Calculated properties

ordered Ta0.6Nb0.4N (Amm2), (001) biaxial strain, ε_∥ = +1%, ε_⊥ = 0; r2SCAN; density of states within about 0.2 eV of the Fermi level: 0.036 states/eV per atom; energy relative to the unstrained cell: 5.876 meV/atom; mean in-plane stress, positive in tension: 8.478 GPa
ordered Sn0.25Ge0.75Se (Cmmm); PBEsol (remark: doubtful: it includes the strain energy of another functional's geometry); formation energy: -0.27 eV/atom
ordered In0.75Sc0.25N (Pc), with the lattice vectors of In3AlN4; PBEsol (remark: doubtful); hole mass (harmonic mean over directions): 0.464 m_e
Pt5SnPb (P4/mmm); BLYP; density of states within about 0.2 eV of the Fermi level: 0.287 states/eV per atom